Calculated properties

1. Pca2₁ HfO2 with 12.5% Gd on cation sites, compensated by vacancies on 3.12% of O sites, (001) thin film, in-plane biaxial strain -2%, one Hf28Gd4O62 quasirandom supercell, homogeneous ferroelectric switching with the path passing through the tetragonal polymorph: HSE06 on r2SCAN+rVV10 geometries (remark: 4f levels left out) calculated band gap (at the transition state) 5.6 eV
2. gas-phase formation of Zr(C2H5)2Cl2 and Zn(C2H5)Cl from Zr(C2H5)Cl3 and Zn(C2H5)2 via ligand exchange: PBE0-D3(BJ)//ωB97X-D3(BJ) (remark: not checked against measurements) reaction enthalpy at 298 K 33.4 kJ/mol
3. transition state of the gas-phase ligand exchange Sb(N(CH3)2)3 + Si2H6 → SbH(N(CH3)2)2 + CH3N(CH3)SiH2SiH3, on the S = 0 spin surface: ωB97X-D3(BJ) Sb-N distance (breaking bond) 2.16 Å, Sb-N Mayer bond order (breaking bond) 0.59, Si-H distance (breaking bond) 1.61 Å, Si-H Mayer bond order (breaking bond) 0.62, Sb-H distance (forming bond) 2.23 Å, Sb-H Mayer bond order (forming bond) 0.24
4. H-decorated O vacancy near the interface of amorphous ZrO2 on amorphous Al2O3, 0.1 angstroms inside the Al2O3 (amorphous) from interface 1: DFT-HSE06 (remark: one site in one model; this method missed its lab check) isotropic Zr-91 hyperfine coupling of the atom with the most spin (charge state 0) 56.1 MHz
5. Al(CH3)3Cl_ads → Al(CH3)3_ads + Cl_ads on aluminum-terminated NiAl(100): harmonic transition-state theory on RPBE//rev-vdW-DF2 log10 of the backward rate constant in s⁻¹ (300 °C, per site at unit coverages) 8.8
6. surface step CH3C(O)2CHC(CH3)O* + O* → CH3C(O)2CHC(CH2)O* + OH* on the (100) face of rhodium: optB88-vdW//rev-vdW-DF2 (remark: not checked against measurements) reaction energy (each species adsorbed separately) -0.55 eV
7. gaseous GeCl2(OtBu), name: (tert-butoxo)dichlorogermanium: binary-encounter-Bethe (BEB) theory on G0W0 levels//ωB97X-D3(BJ) (remark: this method missed its lab check) peak total electron-impact ionization cross section 23.0 Å²
8. β-Si3N4(0001) with 6.0 NH2 and 6.0 NH per nm², then modified (NH2 replaced by Cl: 0.7 per nm²), recoil ejection of SiCl from the surface, recoil group: whole SiCl, direction: outward normal, Si-N bonds to surface: 3, depth of group's Si below highest atom: 2.30 Å, cell: 1.50 nm², temperature: 0 K: DFT-r2SCAN (remark: not checked against measurements) frozen-atom removal energy (to take neutral SiCl far away with every atom frozen) 12.78 eV
9. α-Al2O3 (space group R-3c), Ca on Al's site next to Cl on O's site, charge +1, spin 1/2, about C1 symmetry, nucleus: Al with 6 O at 1.78 to 2.22 Å, 2.22 Å from the atom with the most spin: DD-PBE0 on HSE06 geometries (remark: the isotropic part lacks core polarization) isotropic ²⁷Al hyperfine coupling a -24.5 MHz, axial ²⁷Al hyperfine coupling b (A∥ = a + 2b) 0.49 MHz
10. amorphous-state HfOF2, ligand transfer F* + Sn(acac)2 → acac* + SnF(acac), which hands acac to a top Hf atom (originally bonded to 6 F), 1.39 nm² slab cell: rev-vdW-DF2//r2SCAN+rVV10 (remark: r2SCAN+rVV10 missed its lab check on barriers; a lower path may exist; one site of one small amorphous model) activation barrier (from the adsorbed state) 0.18 eV, transition-state energy (relative to the separated reactants) -0.92 eV, reverse barrier (from the adsorbed products) 0.56 eV
11. SiO2/Si3N4 stack, Si atom (bonded to 4 N at 1.66 to 1.85 Å; 2.8 Å from the defect's centre; 4.5 Å into the amorphous Si3N4 from the other interface) at a Si dangling bond (backed by three N) with Sb in place of the Si (charge +1; spin moment 1 μB; 6.7 Å into the amorphous Si3N4 from the interface) in a stack: PBEsol ΔSCF on HSE06 geometries (remark: atoms' shifts narrowly missed their lab check; one small model of the interface; the mean of any spin-split line; the frozen core made Si's shifts 12% too large in test molecules) core-level Si 2p binding-energy shift (relative to the mean line inside the amorphous Si3N4 without the defect) 0.22 eV
12. zinc-blende GaAs (space group F-43m), Te on As's site next to a vacancy of Ga, charge 0, spin 1, about C3v symmetry, nucleus: Ga with 4 As at 2.44 to 2.47 Å, 2.44 Å from the atom with the most spin, mean of 3 alike: PBEsol on HSE06 geometries (remark: the ground state is unsure; probably depends on the cell's size; the isotropic part lacks core polarization) isotropic ⁶⁹Ga hyperfine coupling a -9.14 MHz, axial ⁶⁹Ga hyperfine coupling b (A∥ = a + 2b) 0.91 MHz